DFT results

DFT (PBEsol) run on MoMn2B4 (Immm) finished: plasma energy (carriers by spin, majority) = 2.6 eV, states at Fermi level (carriers by spin, majority) = 0.09 per eV per atom, electron phonon coupling lambda (carriers by spin, majority) = 0.12, transport electron phonon coupling (carriers by spin, majority) = 0.14, plasma energy (carriers by spin, minority) = 3.4 eV, states at Fermi level (carriers by spin, minority) = 0.22 per eV per atom
DFT (r2SCAN) run on TiCu2P2 (P-3m1) finished: plasma energy = 2.5 eV, root mean square Fermi speed = 0.44 ×10⁶ m/s, coupling weighted logarithmic mean phonon energy = 22 meV, coupling weighted root mean square phonon energy = 27 meV, lambda times mean square phonon energy = 99 meV², phonon energy below which half of lambda lies = 20 meV
DFT (r2SCAN) run on Ca3Ni6PdB2 (R-3m) finished: plasma energy = 2.6 eV, root mean square Fermi speed = 0.41 ×10⁶ m/s, coupling weighted logarithmic mean phonon energy = 24 meV, coupling weighted root mean square phonon energy = 36 meV, lambda times mean square phonon energy = 160 meV², phonon energy below which half of lambda lies = 22 meV
DFT (r2SCAN) run on Y2AgIn (Fm-3m) finished: plasma energy = 2.9 eV, root mean square Fermi speed = 0.37 ×10⁶ m/s, coupling weighted logarithmic mean phonon energy = 7.3 meV, coupling weighted root mean square phonon energy = 10 meV, lambda times mean square phonon energy = 39 meV², phonon energy below which half of lambda lies = 5.9 meV
DFT (r2SCAN) run on B1 ScSe finished: plasma energy = 6.0 eV, root mean square Fermi speed = 0.69 ×10⁶ m/s, states of both spins at Fermi level = 0.60 per eV per atom, electron phonon coupling lambda = 1.46, transport electron phonon coupling = 2.45, phonon energy below which half of the transport coupling lies = 8.4 meV
DFT (r2SCAN) run on SrIr2Ge2 (I4/mmm) finished: plasma energy = 4.0 eV, root mean square Fermi speed = 0.71 ×10⁶ m/s, states of both spins at Fermi level = 0.23 per eV per atom, electron phonon coupling lambda = 0.23, transport electron phonon coupling = 0.25, phonon energy below which half of the transport coupling lies = 12 meV
PBEsol+SOC run on C15 Laves phase BaPt2 finished: plasma energy = 3.5 eV, root mean square Fermi speed = 0.44 ×10⁶ m/s, coupling weighted logarithmic mean phonon energy = 10 meV, coupling weighted root mean square phonon energy = 11 meV, lambda times mean square phonon energy = 41 meV², phonon energy below which half of lambda lies = 11 meV
DFT (r2SCAN) run on Y8C3NS4 (R-3m) finished: plasma energy = 3.1 eV, root mean square Fermi speed = 0.71 ×10⁶ m/s, states of both spins at Fermi level = 0.14 per eV per atom, electron phonon coupling lambda = 0.19, transport electron phonon coupling = 0.23, phonon energy below which half of the transport coupling lies = 32 meV